Computed values

We ran r²SCAN+rVV10 on CoCp2 adsorbed on a free monolayer of MoS2, with one top S in 16 missing (coverage 0.72 per nm², intact) (remark: the gap nearly closes, so it's sensitive to the cell and method) and found that its smallest interatomic distance between non-bonded adsorbate H and surface Mo atoms is 3.20 Å, its largest change in Co–C bond distance upon adsorption is -0.091 Å and its largest adsorption-induced change in C-C bond length is 0.024 Å.